First-principles data

At the r²SCAN+rVV10 level, Ti₄NiGaC₂ [P-6m2] shows a formation energy per atom of -0.7 eV atom⁻¹.
According to PET-OMat-S (machine-learned potential), TaTi₂W₃ [P4/mmm] has a formation energy per atom of 0.0 eV atom⁻¹.
At the PBEsol level, Au2InSn [R3m] shows a formation energy per atom of -0.1 eV atom⁻¹.
At the PBEsol level, Cd₂Hg₂ZnS₅ [R3m] shows a formation energy per atom of -0.5 eV atom⁻¹.
At the rVV10 level, PbMn₂I₆ [C2/m] shows a formation energy per atom of -0.8 eV atom⁻¹.
At the HSE06 level, Ba₂CuAgN [P4/mmm] shows a formation energy per atom of -0.2 eV atom⁻¹.
At the HSE06 level, Sr3MgCo2O6 [C2] (remark: not the ground state) shows a formation energy per atom of -2.3 eV atom⁻¹.
According to PBEsol, Mg₄S₂SeTe [R3m] has a formation energy per atom of -1.2 eV atom⁻¹.